Within LAK on r2SCAN geometries, an O atom (bonded to 1 In, 1 Ga and 1 Zn; 2.97 Å from the defect) at an O vacancy (charge +2; the missing O was bonded to 1 In and 1 Ga; nearest metals In at 2.4 Å, Ga at 2.5 Å, In at 3.0 Å, Ga at 3.3 Å and Zn at 3.3 Å) in InGaZnO4 (amorphous, low density, 4.75 g/cm³) (remark: such values missed their lab check; a learned potential made the glass; includes a lasting rearrangement of the glass; the sign means little, as η is near 1) is found to have a quadrupole coupling C_Q of ¹⁷O of 3.92 MHz.